Calculated properties

compound	system	theory	remark	net Ru growth per cycle at 200 °C [atoms/nm²]
thermal ALD of Ru on Ru(10-11) from Ru(C6H6)(chd), then O2, then H2	doses: 10 Pa for 2 s then 100 Pa for 10 s then 100 Pa for 10 s, with 5 s purges, chd: 1,3-cyclohexadiene	a mean-field microkinetic model on rev-vdW-DF2 (worse than guessing on published processes)	this model missed its lab check; the model has no sink for the precursor's carbon, so any that stays limits growth; saturation is unsure, as dense layers rebuild the surface; no growth of Ru; that may be false, as this functional puts deposition too far uphill; a gap in growth may be false, as a full layer can jam in the model	0.00